Simulation summary

compound	space group	system	functional	result	expt.
TlIrEuH₆	#216	-	r2SCAN	net moment 0.8 μB per atom	-
Fe₂AgKCl₈	#164	-	r2SCAN+U+rVV10 shifted to the HSE06 gap	refractive index at 589 nm (across c) 1.87; refractive index at 589 nm (along c) 1.85	-
Y3FeAg	P21/m	-	r2SCAN	elastic constant (C46) 0.9 GPa	-
BiI₃	#162	-	r2SCAN+rVV10 shifted to the HSE06 gap	onset of direct absorption at 1 per μm 2.97 eV; calculated onset above band gap 0.08 eV; onset of direct absorption at 10 per μm 3.10 eV; direct absorption at 589 nm 0.00 per μm; efficiency of an ideal solar cell 0.5 μm thick by direct absorption 5.2 %	-
ZnNi₁₄Cr	#123	-	r2SCAN	volume 11 Å³ per atom	-
spinel Mn₂CoO₄	-	-	r2SCAN+U	electrons per atom (filled shells, Co 3d) 7.2; band centre from the valence band top (filled shells, Co 3d) -3.14 eV; electrons per atom (filled shells, Mn 3d) 4.9; band centre from the valence band top (filled shells, Mn 3d) -3.79 eV; electrons per atom (filled shells, O 2p) 5.1; band centre from the valence band top (filled shells, O 2p) -3.91 eV	-
RuY₂Si₂	#127	-	r2SCAN	mean Bader charge (Y) 1.58 e; mean Bader charge (Ru) -1.01 e; mean Bader charge (Si) -1.08 e	-
Pt₆PaLi	#123	-	r2SCAN	plasma frequency 4.22 eV; rms Fermi velocity 4.01 ×10⁵ m/s; resistivity times mean free path 12.4 ×10⁻¹⁶ Ω m²; lowest plasma frequency 3.79 eV; highest plasma frequency 4.42 eV; resistivity times mean free path along best axis 11.8 ×10⁻¹⁶ Ω m²	-
Sc5Ir6Al	Immm	193Ir Mössbauer spectrum	r2SCAN	mean isomer shift against Ir metal 0.71 mm/s	-
TeO₂	#26	-	r2SCAN+rVV10	gap slope with pressure -69.2 meV/GPa; calculated gap slope with log volume 2.34 eV; calculated least direct gap slope with log volume 1.92 eV; hydrostatic bulk modulus 33.8 GPa	TeO2 (P41212): bulk modulus = 46 GPa
LaRa₂SbO₆	#225	-	r2SCAN	energy of formation -2.8 eV per atom	-
Li3SrFeN3	R-3	-	HSE06	calculated band gap 0.0 eV	-